Computed values

With r2SCAN+rVV10, we obtain for a top La atom (originally bonded to 8 Cl) carrying 1 NH2 (the surface has 1 Cl fewer) on LaCl3(10-10) (1.96 nm² cell) an atoms-in-molecules (AIM) Bader charge of La of 2.14 e, a total Bader charge on the ligands of -0.63 e, a Δz of the La atom (positive outward) of -0.01 Å, a shortest bond length between the La atom and the surface of 2.89 Å and a number of bonds anchoring the lanthanum atom to the surface that remain of 7.